Q: What does hybrid DFT (HSE06) give for AlIn3P2As2 (Pm) (remark: doubtful: it includes the strain energy of another functional's geometry)?
A: The mixing energy relative to In2PAs and Al2PAs in the R3m structure is 22.39 meV per atom.